Calculated properties

At the RPBE on rescaled rev-vdW-DF2 geometries level, an atomic F adlayer on the Sc-terminated ScSi(010) surface (axes c < a < b, 5.2 F atoms/nm²) (remark: the same calculation in rev-vdW-DF2 missed its lab check on pure metals) shows a mean adsorption energy per F atom (F taken from gaseous HF minus ½ H2, negative if exothermic) of -1.97 eV.

According to r2SCAN+rVV10 on rescaled rev-vdW-DF2 geometries, a layer of atomic F on the Mo/Si-terminated tetragonal MoSi2(110) surface (5.6 F/nm²) (remark: the same calculation in rev-vdW-DF2 missed its lab check on pure metals) has a mean adsorption energy per F atom (F taken from gaseous HF minus ½ H2, negative if exothermic) of -1.04 eV.

According to r2SCAN+rVV10 on rescaled rev-vdW-DF2 geometries, a layer of F adatoms on Rh(111) (5.3 F/nm²) (remark: the same calculation in rev-vdW-DF2 missed its lab check on pure metals; the slab may have a lower magnetic state) has a mean adsorption energy per F atom (F taken from gaseous HF minus ½ H2, negative if exothermic) of -0.09 eV.

According to BEEF-vdW on rescaled rev-vdW-DF2 geometries, a layer of F adatoms on Si/Ti-terminated TiSi(210) (axes b < c < a, 5.1 F atoms/nm²) (remark: the same calculation in rev-vdW-DF2 missed its lab check on pure metals) has a mean adsorption energy per F atom (F taken from gaseous HF minus ½ H2, negative if exothermic) of -1.23 eV.